Calculated properties

Calculations on a neutral O monovacancy (VO) (next to 2 Mo) in Ba2 Mo1 O4 (No. 139) (35-atom simulation cell, with respect to the elemental phases) with BLYP (remark: doubtful: it includes the strain energy of another functional's geometry) yield a defect formation energy of 5.74 eV.
Calculations on an In dopant on a Pd site (InPd) (3-fold site) in As3 Pd4 Sr2 (No. 119) (1-in-20 replacement) with hybrid DFT (HSE06) yield a density of states within about 0.4 eV of the Fermi level of 0.251 states/eV per atom.
With DFT (r2SCAN), we obtain for a Nb dopant on an Au site (NbAu) in beta-Ti3Au (1-in-8 replacement) a substitution energy of 2.29 eV.
Calculations on a neutral O interstitial in Nb2RuPd5 (Pbam) (32-atom cell) with hybrid DFT (HSE06) yield a density of states within about 0.4 eV of the Fermi level of 0.274 states/eV per atom.
With DFT (PBEsol), we obtain for the (001) surface of yttrium disulfide (YS2) (No. 14) (11.6 Å thin film) a mean distance to the nearest neighbour of 2.469 Å, a distance between the film's outermost nuclei of 10.09 Å and a shortest distance between two atoms of 2.153 Å.
With hybrid DFT (HSE06), we obtain for the (100) surface of ordered CdS0.4Se0.6 (No. 119) (8.5 Å thin film) a calculated band gap of 2.29 eV.
Calculations on a neutral Ne interstitial in AuAg2In (P4/mmm) (32-atom cell) with r2SCAN+D3(BJ) yield a density of states within about 0.4 eV of the Fermi level of 0.289 states/eV per atom.
With hybrid DFT (HSE06), we obtain for As1 Mg1 P1 (No. 33) a volume of 25.0 Å³ per atom.
With MS-B86bl, we obtain for cubic calcium metasilicate perovskite (No. 221) a calculated widest gap near the Fermi level of 4.554 eV and a calculated gap between filled and empty levels of 4.554 eV.
With HSE12s, we obtain for the (11-20) surface of Bi1 Ni1 Sn1 (No. 166) (8.5 Å thin film) (remark: doubtful) a density of states within about 0.2 eV of the Fermi level of 0.327 states/eV per atom.
Calculations on the (11-20) surface of C4 Mo1 Nb2 W1 (No. 156) (7.4 Å thin film) with HISS yield a calculated band gap of 0.00 eV.
With GAM, we obtain for the (0001) surface of Mn1 Pt3 (No. 194) (6.7 Å thin film) a calculated band gap of 0.00 eV.